Calculated properties

Crystal; Symmetry; System; Theory; Hole effective mass (harmonic mean over directions) [m_0]
ordered Sn0.125Ge0.125Si0.75; I-4; -1.2% equibiaxial strain in (100); TASK; 0.186